Simulation summary

Formula & Space group & Case & Method & Remark & Result & experimental value \\
\hline
BaRu$_2$AsP & I4mm & neutral As monovacancy (V$_\text{As}$), supercell of 25 atoms & r2SCAN & - & electronic density of states near the Fermi level (within about 0.4 eV) 0.587 states/eV per atom & - \\
NbNi2Sn & Fm-3m & Ga substituting for Sn, 1 in 8 & optPBE-vdW & doubtful & electronic density of states near the Fermi level (within about 0.4 eV) 0.608 states/eV per atom & - \\
Mn$_3$Si & Fm$\bar{3}$m & - & r2SCAN & doubtful: the cells may be in different spin or electronic states, so their differences needn't come from the stated change & electronic density of states near the Fermi level (within about 0.4 eV) 0.603 states/eV per atom; spin polarization near the Fermi level -42.80 %; largest local spin magnetic moment μ$_{spin}$ 1.652 μB & ordered moment 1.72 μB (D0_3, for Mn, 4.2 K, C site) \\
CoRh2S4 & Fd-3m & As substituting for S, 6.25% As & r2SCAN & - & electronic density of states near the Fermi level (within about 0.4 eV) 0.583 states/eV per atom & - \\